First-principles data

Formula, Symmetry, Theory, Conduction-band effective mass [m_0]
Mg5ZnSSe2Te3, Pm, DFT-r2SCAN, 0.22
In4Al2AsP5, P3m1, DFT (LDA), 0.07